2H-moly disulfide, Ti at an interstitial site / r2SCAN+rVV10 with HSE06 band edges (remark: not converged with the cell's size; a lower state may be missing; less sure for a partly filled d or f shell) / (+1/0) level relative to the valence band maximum 1.46 eV / (+1/0) level's depth below the conduction band minimum 0.02 eV